{"compound": "orthorhombic ScHfC2N5", "space_group": "Cmcm", "method": "r2SCAN+rVV10", "formation energy per atom [eV/atom]": -0.95}